formula; space group; method; electron effective mass [m_e]
rhombohedral B2CdO6Pb; R-3; r2SCAN+rVV10; 0.51
orthorhombic PbTe5Zn4; Imm2; r2SCAN; 0.76
monoclinic Cd3S2Te2Zn; Cm; PBEsol; 0.08
tetragonal AgBr4Li3; I-42m; r2SCAN; 0.39